HISS + transition-state theory with a kT/h prefactor gives a C DB with three Si nearest neighbours near the interface of SiO2/4H-SiC, polar faces (0.8 Å into the 4H-SiC from interface 2, the C face, (000-1), of 4H-SiC against SiO2, total charge -1, reaction: C-H → bare C + H in a nearby bond) (remark: one path at one site in one model; the bonds that change differ from those named; the same calculation in HSE06 missed its lab check) a log10 kf (kf in s⁻¹, ZPE-corrected) at 125 °C of -25.9, a log10 kf (kf in s⁻¹, ZPE-corrected) at 400 °C of -9.8, a decadic logarithm of the ZPVE-corrected rate constant of the reverse reaction in s⁻¹ at 125 °C of -17.0 and a decadic logarithm of the ZPVE-corrected rate constant of the reverse reaction in s⁻¹ at 400 °C of -4.5.

r2SCAN meta-GGA gives BAs (F-43m) with Ge replacing 1.56% of the B atoms (5.7×10²⁰ cm⁻³) (neutral dopants on a regular lattice, r2SCAN cell of the dopant-free crystal, SOC off) (remark: not checked against measurements) a Fermi energy measured from the bottom of the conduction band for rigid filling of the undoped host bands with as many electrons of 0.199 eV and a Fermi-level density of states N(EF) for the same number of electrons in rigid host bands of 4.6e+21 per eV per cm³.

PBEsol on HSE06 geometries predicts that a Ca substitutional on Sn in rutile tin dioxide (space group P4_2/mnm) (charge -1, spin 1/2, about Cs symmetry, nucleus: Sn with 6 O at 1.99 to 2.08 Å, 4.77 Å from the atom with the most spin) (remark: the isotropic part lacks core polarization) has a Fermi contact term of the ¹¹⁹Sn hyperfine interaction of 30.7 MHz and an anisotropic ¹¹⁹Sn hyperfine coupling constant b (A∥ = a + 2b) of 0.33 MHz.

transition-state theory on PBEsol with r2SCAN+rVV10's prefactor gives Mg/Mg(0001), single adatom at an A-type step (remark: the same calculation in r2SCAN+rVV10 missed its lab check on barriers; only a scale, as the barrier is under 3 kT) a k_hop,down per path (T = 400 °C) of 3.2e+11 s⁻¹.

HSE06 hybrid DFT gives an Au substitutional on Ti in antiferrodistortive strontium titanate (charge 0, spin 1/2, about C1 symmetry, nucleus: Ti with 6 O at 1.83 to 2.02 Å, 3.95 Å from the atom with the most spin) (remark: hardly checked against measurements for such a metal; this charge is never the stable one; some of the distortion may be the host's own) an isotropic hyperfine parameter a for ⁴⁷Ti of -12.6 MHz and an A_dip(⁴⁷Ti) (A∥ = A_iso + 2A_dip) of -2.23 MHz.

transition-state theory on r2SCAN+rVV10 gives a Sb monomer on bare TiC(100) (remark: this method missed its lab check on barriers) a rate constant k_hop(25 °C) per path, easiest direction of 5.4e+08 s⁻¹, a rate constant k_hop(100 °C) per path, easiest direction of 3e+09 s⁻¹, a rate constant k_hop(250 °C) per path, easiest direction of 2.2e+10 s⁻¹ and a rate constant k_hop(400 °C) per path, easiest direction of 6.5e+10 s⁻¹.

PBE0-D3(BJ)//ωB97X-D3(BJ) predicts that the gas-phase ion-pair formation e⁻ + MnCp(CO)2(OH2) → Mn(CO)2(OH2)⁺ + Cp⁻ + e⁻ (remark: not checked against measurements) has an Eth (thermochemical, 0 K) of 7.45 eV.

rev-vdW-DF2 predicts that the band of the O-H stretch of OH bonded to Ga (one mode per cell) at the reacting site after the step O-H* + O-ZnEt* → (O)2Zn* + C2H6 (earlier: ZnEt2 binds at O-H and loses Et as C2H6) on amorphous InGaZnO4 with 6.9 OH per nm² (1.2 nm² cell) (remark: not checked against measurements; one small patch, and a learned potential made the glass; the product may have lower forms) has an IR intensity per cell with the field normal to the surface of 2.3 km/mol.

transition-state theory with Eckart tunneling on ωB97M-V//ωB97X-D3(BJ) gives the gas-phase reaction WCl2I3 + HI → WClI4 + HCl (remark: this method missed its lab check on rates; strong spin-orbit coupling is left out) a decadic logarithm of the fraction of reactive collisions in the infinite-pressure limit at 100 °C of -9.5, a decadic logarithm of the fraction of reactive collisions in the infinite-pressure limit at 200 °C of -8.5, a decadic logarithm of the fraction of reactive collisions in the infinite-pressure limit at 300 °C of -7.8 and a decadic logarithm of the fraction of reactive collisions in the infinite-pressure limit at 400 °C of -7.2.

r2SCAN on HSE06 geometries predicts that Ga on Si's site next to interstitial Ni in diamond cubic Si (space group Fd-3m) (charge 0, spin 1/2, about Cs symmetry, nucleus: Ga with 4 Si at 2.36 to 2.55 Å and 1 Ni at 2.37 Å, part of the defect, 2.37 Å from the atom with the most spin) has a spin-up minus spin-down electron count in the atom's Voronoi cell of 0.101 electrons.

RPBE//rev-vdW-DF2 gives P(CH3)3 adsorbed on Al/Cu-terminated θ-CuAl2(101) (remark: the same calculation in rev-vdW-DF2 missed its lab check on binding energies) a harmonic Gibbs free energy of adsorption at 10 Pa and 200 °C of 0.79 eV, a harmonic Gibbs free energy of adsorption at 10 Pa and 300 °C of 1.03 eV and a harmonic Gibbs free energy of adsorption at 10 Pa and 400 °C of 1.27 eV.

optB88-vdW//rev-vdW-DF2 gives the reaction Ir(C2H4)2(acac)* → Ir(C2H4)(acac)* + C2H4* on Ir(111) precovered with 5.6 NH per nm² (1.61 nm² cell, acac: acetylacetonate) (remark: the same calculation in rev-vdW-DF2 missed its lab check on clean surfaces' barriers; the layer has a lower arrangement that the search missed; the layer rearranges into a higher form than its reference, and a lower one may exist; the search may have missed a lower arrangement of the layer) an ETS − EIS, with the adsorbed reactant as initial state of 0.98 eV.

optB88-vdW//rev-vdW-DF2 predicts that the elementary step CHOH* + * → COH* + H* on Ni2Al3(10-11) with Al termination (remark: the same calculation in rev-vdW-DF2 missed its lab check) has an ETS − EIS, with the adsorbed reactant as initial state of 1.54 eV.

r2SCAN meta-GGA gives an In atom (with a share of the trapped electrons; neighbours O at 2.10, 2.13, 2.17 and 2.24 Å; nearest metal In at 2.99 Å; 2.02 Å from the defect) at an O vacancy (charge 0; the missing O was bonded to 3 In; nearest metals In at 1.7 Å, In at 2.0 Å, In at 2.2 Å, In at 3.2 Å and In at 3.3 Å) in amorphous In-Ga-O with In:Ga = 2:1 (remark: a learned potential made the glass) a defect-induced increase in the s-electron population of the atom's sphere of 0.05.

r2SCAN+rVV10 gives Ti-alloyed polar Pca2₁ Hf0.5Zr0.5O2 with Ti on 12.5% of cation sites (uniform switching with polar-spacer interchange, (001) film, ε_biax = -2%, one quasirandom Hf14Zr14Ti4O64 cell) (remark: not checked against measurements) a ferroelectric switching energy barrier of 71.2 meV per formula unit, an energy of the polarization-reversed state with respect to the starting state, for a fixed dopant arrangement of 0.5 meV per formula unit and a c-axis spontaneous polarization, half the polarization change on switching of 62.7 μC cm⁻².

r2SCAN+rVV10 gives a C atom (in C5H12CuSi; bonded to H, C, Si and Cu) of the adsorbed product of the step O-H* + Cu(hfac)(vtms) → O-Cu(vtms)* + Hhfac (vtms = vinyltrimethylsilane) on hydroxylated monoclinic HfO2(-111), with 2.3 terminal OH and 2.3 bridging OH per nm² (coverage 0.76 per nm²) (remark: the product may have lower forms) a C–H bond length of 1.09 Å, a d(C–C) of 1.40 Å, a C–Si bond length of 1.88 Å, a C–Cu bond length of 1.96 Å and a z coordinate relative to the highest non-hydrogen atom of the slab without adsorbate of 2.2 Å.

PBEsol + defect scattering theory gives the rearranged defect that replaces one Ti with B in TiSi2 (titanium disilicide) (space group Cmcm) (remark: not checked against measurements; less reliable, as a host atom has left its site) an isotropic average of the dilute-limit defect resistivity per at.% of 69.3 μΩ cm per at.%.

binary-encounter-Bethe (BEB) theory on Hartree-Fock orbitals with an ωB97M-V threshold predicts that gaseous SbMe2 (name: dimethylantimony) (remark: this method missed its lab check) has a peak electron-impact total ionization cross section (TICS) of 11.1 Å².

r2SCAN+rVV10 predicts that interstitial hydrogen near the interface between amorphous SiO2 and monolayer MoS2 (0.4 Å into the monolayer MoS2 from interface 2, bonded to 1 O at charge +1, bonded to 1 S at charge -1, Fermi level at the VBM of monolayer MoS2, against H2 molecules) (remark: one site in one model; not checked against measurements) has a formation energy (q = 0) of 1.53 eV and a formation energy (q = -1) of 3.09 eV.

r2SCAN meta-GGA predicts that cubic SrTiO3 (Pm-3m) with Y at 12.5% of the Sr positions and a dopant density of 2.1 × 10²¹ /cm³ (neutral dopants on a regular lattice, r2SCAN cell of the dopant-free crystal, SOC off) (remark: the same calculation in HSE06 missed its lab check; forms that distort the whole host were lower) has a rigid-band conductivity effective mass of the pure host at the same free-electron density of 0.783 m_e and an unscreened plasma frequency ħω_p (rigid-band model of the undoped host, same electron density) of 1.92 eV.

RPBE//rev-vdW-DF2 predicts that the loss of one I atom from adsorbed Hf(NH2)I to the Hf/N-terminated HfN(100) surface, leaving Hf(NH2)* and I* (remark: this method puts whole depositions too far uphill) has a surface reaction energy ΔE, each adsorbate in its own cell of 0.76 eV.

HSE06 hybrid DFT gives the Hf–F complex (Hf_In–F_i) in bixbyite indium oxide (charge +1, spin 1/2, on the In site with 6 O at a mean 2.19 Å, about C1 symmetry, nucleus: O with 1 Hf at 2.15 Å and 3 In at 2.19 to 2.22 Å, 2.58 Å from the atom with the most spin) (remark: a lower, rearranged state exists) a site-projected net spin of p character (PAW sphere) of 0.035 electrons.

r2SCAN-D4//ωB97X-D3(BJ) gives the gas-phase dissociative ionization e⁻ + Ti(NMe2)3(OSiH3) → Ti(NMe2)3⁺ + SiH3O + 2 e⁻ (remark: not checked against measurements) an Eth (thermochemical, 0 K) of 10.78 eV.

HSE06 on r2SCAN geometries predicts that an O atom (bonded to 4 In; 2.86 Å from the defect) at an O vacancy holding one H (charge +1; as H on metal; the missing O was bonded to 3 In and 1 Zn; nearest metals In at 2.3 Å, In at 2.4 Å, In at 2.4 Å, Zn at 2.7 Å and In at 2.9 Å) in amorphous In-Zn oxide (In:Zn = 2:1) (remark: such values missed their lab check; a learned potential made the glass; the structure isn't a minimum in HSE06; includes a lasting rearrangement of the glass; the sign means little, as η is near 1) has a C_Q(¹⁷O) of -1.58 MHz.

ωB97M-V/C-PCM//B3LYP-D4 gives hydrolysis of the Si–N bond in the silicon nitride cluster model SiF3-N(SiH3)2 by water in aqueous solution (extra explicit H2O: 6, medium: pure water, mechanism: associative) (remark: this method missed its lab check) a reactant-complex free energy at 25 °C, referenced to the free reactants of 30.2 kJ/mol, a ΔG for forming the first intermediate, an adduct, from the separate reactants at 25 °C of 9.8 kJ/mol, a G(TS2) − G(separated reactants) for H transfer at 25 °C of 14.0 kJ/mol, a second-intermediate free energy referenced to the free reactants (adduct, 25 °C) of 11.8 kJ/mol, a free energy of the third activated complex (H transfer) relative to the sum of the individual reactant free energies at 25 °C of 27.9 kJ/mol and a Gibbs free energy of the third intermediate (adduct) relative to the separated reactants at 25 °C of 11.7 kJ/mol.

BEEF-vdW on rescaled rev-vdW-DF2 geometries gives out-diffusion of O at the ε-TaN(10-11) surface terminated by N (weakest-bound O_ads of 8 per cell (9.5 atoms nm⁻²), starting 2.15–4.3 Å below the surface and ending in the first 2.15 Å below it, both at minimum-energy sites, coadsorbates staying on the surface) (remark: not checked against measurements; the layer reconstructs the surface, and other reconstructions may be lower; a whole plane shifted sideways, so it may depend on the slab's size; metastable, as a structure with a displaced host atom lies lower; the saddle leads to a state with a displaced host atom; not the effective barrier, as the route passes a lower minimum that would trap the atom) a saddle-point energy relative to the initial site, ZPE not included of 0.83 eV.

HSE06 ΔSCF on r2SCAN geometries gives the La–O complex (La_Al–O_i) in sapphire (alumina) (charge 0, atom: O with 1 O at 1.44 Å, 2 Al at 1.83 to 1.97 Å and 1 La at 2.51 Å, bonded to the defect's own O) (remark: such values missed their lab check) an O 1s core-level binding energy shift from the defect-free crystal of 1.60 eV.

r2SCAN ΔSCF on r2SCAN+rVV10 geometries predicts that a Cl atom (in Cl3W; bonded to W, and to W of the surface; one of 2 alike) of the adsorbed product of the step WCl4* → WCl3* + Cl* (earlier: WCl5 dissociates at its bond to Cl) on bare W(110) surface (surface coverage 0.88 nm⁻²) (remark: its lab check passed, but had no case like this; the product may have lower forms) has an EB(Cl 2p3/2) (EF = 0, calibrated to one experimental line) of 198.63 eV.

r2SCAN+rVV10 gives Ge/Sn co-doped tetragonal ZrO2 (P42/nmc) with 6.25% Ge and 6.25% Sn on the cation sites (relaxed lattice parameters and positions (zero stress), one Zr28Ge2Sn2O64 SQS, no configurational averaging) a ρ of 6.114 g/cm3.

HSE06 hybrid DFT predicts that wurtzite Zn0.67Mg0.33O with In on 4.17% of the cation sites and compensating vacancies on 2.08% of the cation sites (stress-free, one quasi-random Zn29Mg16In2O48 cell) (remark: not checked against measurements; functionals disagree widely) has an electromechanical coupling coefficient k_t² of 34.2 %.

PW6B95-D3(BJ)//ωB97X-D3(BJ) gives the reactant complex of the gas-phase ligand exchange Ti(N(CH3)2)3Cp + AlCl3 → Ti(N(CH3)2)2CpCl + Al(N(CH3)2)Cl2 (multiplicity = 1) (remark: not checked against measurements) a relative enthalpy at 298 K (vs. separated reactants) of -183.3 kJ/mol.

r2SCAN ΔSCF on r2SCAN+rVV10 geometries gives a Si atom (bonded to 2 F and H, and to 3 Ru of the surface) of intact adsorbed SiF2 on Ru(0001), with a full layer of H in fcc hollows (coverage 0.99 per nm²) (remark: its lab check passed, but had no case like this; a bond of the surface opens) an EB(Si 2p3/2) (EF = 0, calibrated to one experimental line) of 101.19 eV.